Computed values

hybrid DFT (HSE06) run on rutile SnO2 (space group P42/mnm), N on O's site next to Sb on Sn's site, charge +1, spin 1/2, about Cs symmetry, nucleus: O with 1 Sb at 2.01 Å and 2 Sn at 2.09 to 2.13 Å, 2.62 Å from the atom with the most spin finished: isotropic ¹⁷O hyperfine coupling a = 5.33 MHz, axial ¹⁷O hyperfine coupling b (A∥ = a + 2b) = -1.39 MHz, quadrupole coupling eQVzz/h of ¹⁷O = 6.82 MHz, field-gradient asymmetry η = 0.52, net spin on the atom (in its Voronoi cell) = -0.001 electrons, net s spin on the atom (in its PAW sphere) = -0.001 electrons
PBEsol on HSE06 geometries run on rutile titanium dioxide (space group P42/mnm, no. 136), Tc_Ti center, charge 0, spin 3/2, about D2h symmetry, nucleus: O with 2 Ti at 1.94 to 1.96 Å and 1 Tc at 1.99 Å, 1.99 Å from the atom with the most spin, mean of 4 alike finished: isotropic ¹⁷O hyperfine coupling a = 0.70 MHz, axial ¹⁷O hyperfine coupling b (A∥ = a + 2b) = 2.45 MHz, net spin on the atom (in its Voronoi cell) = 0.099 electrons
PBEsol on HSE06 geometries run on argutite (germanium dioxide), Os_Ge center, charge 0, spin 1, about D2h symmetry, nucleus: O with 3 Ge at 1.88 to 1.91 Å, 3.93 Å from the atom with the most spin, mean of 8 alike finished: isotropic ¹⁷O hyperfine coupling a = -1.72 MHz, axial ¹⁷O hyperfine coupling b (A∥ = a + 2b) = -0.45 MHz, quadrupole coupling eQVzz/h of ¹⁷O = 7.78 MHz, net spin on the atom (in its Voronoi cell) = 0.004 electrons
r2SCAN on HSE06 geometries run on magnesium oxide (MgO), Ga_Mg-Ga_Mg, charge -1, spin 1/2, about C2h symmetry, nucleus: O with 5 Mg at 2.01 to 2.15 Å and 1 Ga at 2.23 Å, 2.23 Å from the atom with the most spin, mean of 4 alike (remark: this charge is never the stable one; in a test radical the isotropic part was over 25% off the all-electron value) finished: isotropic ¹⁷O hyperfine coupling a = -54.7 MHz, axial ¹⁷O hyperfine coupling b (A∥ = a + 2b) = -7.53 MHz
DD-PBE0 on HSE06 geometries run on monoclinic hafnium oxide (space group P21/c, no. 14), Si_Hf-C_O, charge -1, spin 1/2, on the O site with 4 Hf at a mean 2.20 Å, about C1 symmetry, nucleus: O with 1 Si at 1.66 Å and 2 Hf at 2.06 to 2.14 Å, 2.74 Å from the atom with the most spin (remark: this charge is never the stable one) finished: isotropic ¹⁷O hyperfine coupling a = -6.43 MHz, axial ¹⁷O hyperfine coupling b (A∥ = a + 2b) = -2.30 MHz, quadrupole coupling eQVzz/h of ¹⁷O = -2.23 MHz, net spin on the atom (in its Voronoi cell) = 0.014 electrons
r2SCAN on HSE06 geometries run on α-quartz silica, Sn_Si-Al_Si, charge +1, spin 1, about C1 symmetry, nucleus: O with 1 Si at 1.68 Å and 1 Al at 1.79 Å, 2.76 Å from the atom with the most spin (remark: HSE06, which gave the structure, may spread the hole too far; in a test radical the isotropic part was over 25% off the all-electron value) finished: isotropic ¹⁷O hyperfine coupling a = -31.7 MHz, axial ¹⁷O hyperfine coupling b (A∥ = a + 2b) = -42.6 MHz
PBEsol on HSE06 geometries run on cubic yttrium oxide, O_i-Hf_Y, charge 0, spin 1/2, on the Y site with 6 O at a mean 2.28 Å, about C1 symmetry, nucleus: O with 1 Hf at 2.14 Å and 3 Y at 2.22 to 2.34 Å, 2.51 Å from the atom with the most spin (remark: this charge is never the stable one) finished: isotropic ¹⁷O hyperfine coupling a = -3.22 MHz, axial ¹⁷O hyperfine coupling b (A∥ = a + 2b) = -5.19 MHz, quadrupole coupling eQVzz/h of ¹⁷O = -1.64 MHz, net spin on the atom (in its Voronoi cell) = 0.030 electrons
DD-PBE0 on HSE06 geometries run on hafnium silicate (HfSiO4) (space group I41/amd, no. 141), V_Hf-Si_Hf, charge 0, spin 1, about C1 symmetry, nucleus: O with 1 Si at 1.62 Å and 2 Hf at 2.12 to 2.34 Å, 5.22 Å from the atom with the most spin finished: isotropic ¹⁷O hyperfine coupling a = -3.12 MHz, axial ¹⁷O hyperfine coupling b (A∥ = a + 2b) = -2.50 MHz, quadrupole coupling eQVzz/h of ¹⁷O = 3.31 MHz, net spin on the atom (in its Voronoi cell) = 0.026 electrons
hybrid DFT (HSE06) run on monoclinic gallium oxide, Li_Ga-Fe_Ga, charge -2, spin 5/2, on the Ga site with 6 O at a mean 2.00 Å and the Ga site with 6 O at a mean 2.00 Å, about C1 symmetry, nucleus: O with 2 Ga at 1.82 to 1.92 Å and 1 Fe at 2.03 Å, 2.03 Å from the atom with the most spin finished: isotropic ¹⁷O hyperfine coupling a = -12.5 MHz, axial ¹⁷O hyperfine coupling b (A∥ = a + 2b) = -2.41 MHz, quadrupole coupling eQVzz/h of ¹⁷O = 4.49 MHz, field-gradient asymmetry η = 0.80, net spin on the atom (in its Voronoi cell) = 0.097 electrons, net s spin on the atom (in its PAW sphere) = 0.007 electrons
DD-PBE0 on HSE06 geometries run on theta-alumina, Hf_Al center, charge 0, spin 1/2, on the Al site with 6 O at a mean 1.93 Å, about Cs symmetry, nucleus: O with 3 Al at 1.80 to 1.99 Å and 1 Hf at 2.25 Å, 2.25 Å from the atom with the most spin, mean of 2 alike finished: isotropic ¹⁷O hyperfine coupling a = -11.9 MHz, axial ¹⁷O hyperfine coupling b (A∥ = a + 2b) = -1.22 MHz, quadrupole coupling eQVzz/h of ¹⁷O = 1.38 MHz, net spin on the atom (in its Voronoi cell) = 0.018 electrons
DD-PBE0 on HSE06 geometries run on monoclinic zirconia (space group P21/c, no. 14), H_i-Ta_Zr, charge -1, spin 1/2, about C1 symmetry, nucleus: O with 3 Zr at 2.14 to 2.23 Å and 1 Ta at 2.23 Å, 2.23 Å from the atom with the most spin finished: isotropic ¹⁷O hyperfine coupling a = 0.12 MHz, axial ¹⁷O hyperfine coupling b (A∥ = a + 2b) = -3.31 MHz, quadrupole coupling eQVzz/h of ¹⁷O = -1.26 MHz, net spin on the atom (in its Voronoi cell) = 0.033 electrons
r2SCAN on HSE06 geometries run on antiferrodistortive strontium titanate, Rh_Ti center, charge +1, spin 1, about C1 symmetry, nucleus: O with 1 Rh at 1.95 Å, 1 Ti at 2.02 Å and 3 Sr at 2.69 to 2.77 Å, 1.95 Å from the atom with the most spin, mean of 2 alike (remark: some of the distortion may be the host's own; in a test radical the isotropic part was over 25% off the all-electron value) finished: isotropic ¹⁷O hyperfine coupling a = -3.39 MHz, axial ¹⁷O hyperfine coupling b (A∥ = a + 2b) = -5.41 MHz
hybrid DFT (HSE06) run on HfZrO4 (space group Pc), C on O's site next to La on Zr's site, polar orthorhombic phase, Hf and Zr in alternate (001) planes, charge 0, spin 1/2, on the O site with 1 Hf and 2 Zr at a mean 2.11 Å, about C1 symmetry, nucleus: O with 1 C at 1.44 Å, 2 Hf at 2.28 to 2.37 Å and 2 Zr at 2.37 to 2.38 Å, 1.44 Å from the atom with the most spin finished: isotropic ¹⁷O hyperfine coupling a = -10.4 MHz, axial ¹⁷O hyperfine coupling b (A∥ = a + 2b) = -15.3 MHz, quadrupole coupling eQVzz/h of ¹⁷O = -6.94 MHz, field-gradient asymmetry η = 0.31, net spin on the atom (in its Voronoi cell) = 0.093 electrons, net s spin on the atom (in its PAW sphere) = 0.002 electrons
PBEsol on HSE06 geometries run on cubic indium oxide, Zn_In-Ga_In, charge 0, spin 1/2, on the In site with 6 O at a mean 2.18 Å and the In site with 6 O at a mean 2.19 Å, about C1 symmetry, nucleus: O with 1 Ga at 1.97 Å and 2 In at 2.20 to 2.23 Å, 2.74 Å from the atom with the most spin (remark: a lower, rearranged state exists) finished: isotropic ¹⁷O hyperfine coupling a = -2.48 MHz, axial ¹⁷O hyperfine coupling b (A∥ = a + 2b) = -11.8 MHz, quadrupole coupling eQVzz/h of ¹⁷O = -2.38 MHz, net spin on the atom (in its Voronoi cell) = 0.075 electrons
r2SCAN on HSE06 geometries run on hexagonal lanthanum oxide, Zr_La center, charge 0, spin 1/2, about Cs symmetry, nucleus: O with 1 Zr at 2.17 Å and 3 La at 2.47 to 2.59 Å, 2.17 Å from the atom with the most spin (remark: this charge is never the stable one; in a test radical the isotropic part was over 25% off the all-electron value) finished: isotropic ¹⁷O hyperfine coupling a = -12.0 MHz, axial ¹⁷O hyperfine coupling b (A∥ = a + 2b) = -1.52 MHz